Ti2SnSSe5 (Cm) by rev-vdW-DF2 => volume 22.9 Å³ per atom
Zr2RuGe2 (#127), uniaxial [110] strain of +0.5% by DFT-HSE06 => volume 17.3 Å³ per atom
Ba4Zr3Se10 (#139) by DFT-HSE06 => volume 29.9 Å³ per atom
Sn7Ge2Si5 (#160) by DFT-PBEsol => volume 27.3 Å³ per atom
Nb2WTa5 (Imm2) by MACE-MPA-0 (machine-learned potential) => volume 18.0 Å³ per atom
Co2Pd6Ni (#69), +0.75% (001) biaxial strain by EAM (force field) => volume 13.8 Å³ per atom
pseudobrookite-type Al2TiO5, +1.2% (001) biaxial strain by DFT-r2SCAN => volume 10.3 Å³ per atom
FePd4Ni4 (I4/mmm), -1.5% biaxial strain in the (110) plane by EAM (force field) => volume 12.8 Å³ per atom
Ba2SrPbTe4 (#10) by DFT-r2SCAN => volume 40.1 Å³ per atom
RuPtCoAl3 (P4mm), -1.5% biaxial strain in the (001) plane by PET-OMat-S (machine-learned potential) => volume 13.1 Å³ per atom
CaAgAuGeS4 (C2) by DFT-PBEsol => volume 22.0 Å³ per atom
NaSnCl3 (#8) by DFT-PBEsol => volume 29.0 Å³ per atom